Computed values

At the r2SCAN+rVV10 level, C$_{13}$H$_{16}$N$_4$O$_2$ in P$\bar{1}$ shows an average Bader charge of C of 0.36 e, an average Bader charge of H of 0.19 e, an average Bader charge of O of -1.25 e and an average Bader charge of N of -1.32 e.